Within PET-OMat-S (machine-learned potential), the (110) surface of TiCo2Si (Fm-3m) (6.0 Å film) is found to have a surface energy of 1.81 J m-2.